zircon-type cerium(IV) orthosilicate
functional: r²SCAN
average self-force constant of Ce: 280 N/m
average self-force constant of Si: 671 N/m
average self-force constant of O: 258 N/m